crystal	system	functional	remark	⁶⁷Zn quadrupole coupling constant (C_Q) [MHz]
amorphous InGaZnO4 (a-InGaZnO4)	Zn atom (bonded to 4 O at 1.91 to 1.99 Å), quenched structure 1, no defects	HSE06 on r²SCAN geometries	such values missed their lab check; a learned potential made the glass	22.3